Task: estimate the r²SCAN+rVV10 result for the reaction O-AlMe2* + tBuOH → O-AlMe(OtBu)* + CH4 (co-reactant's ligand exchange; following O-H* + AlMe3 → O-AlMe2* + CH4; the grafted Al is bonded to one O and one OH of the surface) on (101) face of α-cristobalite (SiO2) bearing 4.9 single silanols (≡Si–OH) per square nanometre (1.63 nm² surface cell) (remark: not checked against measurements).
Answer: energy of adsorption of the unreacted species (exothermic taken as negative) -1.18 eV, final-state energy with the by-product desorbed, referenced to the isolated reactants -1.18 eV, reaction energy from separated reactants to separated products at the most favorable site found -2.03 eV, energy of reaction with all products still adsorbed, relative to the isolated reactants -1.49 eV and energy required to desorb the gaseous product 0.31 eV